compound & space group & case & method & remark & result \\
\hline
IrO(hexafluoroacetylacetonate) adsorbed on Ir(100) & - & hfac: hexafluoroacetylacetonate & RPBE//rev-vdW-DF2 & the same calculation in rev-vdW-DF2 missed its lab check & formation energy with Ir(s), H$_2$O(g), CH$_4$(g), HF(g) and H$_2$(g) as reference species 12.92 eV \\
C$_2$H$_5$ on acac-precovered Rh(111) (1.9 acac/nm²) & - & 1.57 nm² cell, acac: acetylacetonate & optB88-vdW//rev-vdW-DF2 & the same calculation in rev-vdW-DF2 missed its lab check on clean surfaces & ΔE$_{form}$ (ref. CH$_4$(g) and H$_2$(g)) 0.81 eV \\
H interstitial adjacent to the In-terminated InP(001)/Al$_2$O$_3$ interface & - & 0.3 Å into the InP from interface 2, the lower cation-terminated (001) face of InP against Al2O3, bonded to 1 O at charge +1, bonded to 1 O at charge -1, Fermi level at the VBM of InP, against H2 molecules & HISS & one site in one model; includes a wider rearrangement of the stack; the H stays a proton, with its electrons on the stack's own atoms; not checked against measurements & formation energy for a defect charge of 0 0.27 eV \\
an O vacancy near the interface of orthorhombic Hf0.5Zr0.5O2(100) on amorphous Al2O3 & - & 0.1 Å into the amorphous Al2O3 from interface 2, at a site bonded to 2 Al + 1 Hf + 1 Zr, Fermi level at the VBM of orthorhombic Hf0.5Zr0.5O2, against O2 molecules & hybrid DFT (HSE06) & one site in one model; not checked against measurements & formation energy for a defect charge of +1 1.74 eV; formation energy for a defect charge of 0 5.80 eV; formation energy for a defect charge of -1 10.79 eV \\
OsAl & Pm-3m, cubic & neutral vacant Os site, rich limits set by the pure elements or spontaneous vacancies, ignoring other compounds & optB86b-vdW on r²SCAN geometries & not checked against measurements & defect formation energy (Os-rich) 1.36 eV; defect formation energy (Al-rich) 0.63 eV \\
N(CH$_3$)$_2$(ads) on (Al,Rh)-terminated RhAl(110) with Cl preadsorbed at 4.0 nm⁻² & - & 1.01 nm² cell & rev-vdW-DF2 & this method missed its lab check on clean surfaces; the layer rearranges into a higher form than its reference, and a lower one may exist & formation energy (gas-phase references: CH$_4$, NH$_3$, H$_2$) 1.49 eV; shift in adsorption energy vs. the clean surface (positive if weaker) 0.14 eV \\
interstitially incorporated H close to where the SiO$_2$ film meets the 4H-SiC(1-100) substrate & - & 1.8 Å into the amorphous SiO2 from interface 2, bonded to 1 O at charge +1, bonded to 1 C at charge -1, Fermi level at the VBM of 4H-SiC, against H2 molecules & DFT (r2SCAN) & one site in one model; the H stays a proton, with its electrons on the stack's own atoms; not checked against measurements & formation energy for a defect charge of 0 -0.16 eV \\
adsorbed CHCHCHCH on Hf/N-terminated HfN(100) & - & - & optB88-vdW//rev-vdW-DF2 & the same calculation in rev-vdW-DF2 missed its lab check & ΔE$_{form}$ (ref. CH$_4$(g) and H$_2$(g)) 3.86 eV \\